compound  symmetry  case  theory  result  expt.
HfNbN2  Cm  +2% biaxial strain in the (001) plane  r2SCAN meta-GGA  unit cell dimension a 16.68 Å; b 3.204 Å; unit-cell edge length c 5.424 Å; volumetric mass density 10.86 g/cm^3; average distance from each atom to its closest neighbor 2.209 Å; shortest N nearest-neighbour distance 2.179 Å  -
CoFe intermetallic  Cmmm  -  DFT (PBEsol)  unit cell dimension a 2.789 Å; b 3.998 Å; unit-cell edge length c 3.957 Å; volumetric mass density 8.640 g/cm^3; average distance from each atom to its closest neighbor 2.420 Å; shortest Fe nearest-neighbour distance 2.420 Å  CoFe (wairauite, Pm-3m): density 8.23 g/cm³ (calculated from X-ray cell)
gallium aluminum phosphide (GaAl2P3)  C222  -2% biaxial strain parallel to (010)  DFT (PBEsol)  unit cell dimension a 5.352 Å; b 16.70 Å; unit-cell edge length c 5.350 Å; volumetric mass density 3.009 g/cm^3; average distance from each atom to its closest neighbor 2.347 Å; shortest Al nearest-neighbour distance 2.348 Å  -
AsGa2AlP4  P-4m2  -  DFT (PBEsol)  unit cell dimension a 3.899 Å; unit-cell edge length c 11.18 Å; volumetric mass density 3.568 g/cm^3; average distance from each atom to its closest neighbor 2.382 Å  -